Simulation summary

hafnium metal (Hf) in P6_3/mmc, C interstitial (C_i), CH4/H2 atmosphere at 1 bar per gas, in the absence of compound formation; r²SCAN (remark: this method missed its lab check on heats of solution; beyond the dilute limit, so only a formal value); log10 of the solubility in C atoms per host atom (100 °C): 21.6; log10 of the solubility in C atoms per host atom (400 °C): 14.3; log10 of the solubility in C atoms per host atom (800 °C): 11.2
titanium(III) nitride (TiN) in Fm-3m, C interstitial (C_i), C pushes one N aside and takes its lattice position, CH4/H2 atmosphere at 1 bar of each gas, barring compound formation; r2SCAN+rVV10 on rescaled r2SCAN geometries (remark: not checked against measurements); log10 of the solubility in C atoms per host atom (100 °C): -82.5; log10 of the solubility in C atoms per host atom (400 °C): -43.1; log10 of the solubility in C atoms per host atom (800 °C): -24.6